Within r2SCAN+D3(BJ), Nb₂PdS₆ in C2/m (-1.2% isotropic strain within the (010) plane) is found to have a longest center-to-vertex distance in the Pd coordination polyhedron of 2.328 Å and an out-of-plane strain normal to (010) of 0.309 %.
TaZrS₂Te₂ in P3m1 (-2.4% strain applied along the [1-100] axis) was studied in WC, where its density of states N(E) averaged over approximately E_F ± 0.2 eV equals 0.583 states/eV per atom.